Simulation summary

* silicon monoselenide (space group Pnma): r2SCAN+D4 volume per atom 22 A^3/atom
* Ga₈SnGeSb₄Te₂ (space group P4̄2m): r2SCAN+rVV10 magnetic moment 0.0 μB/atom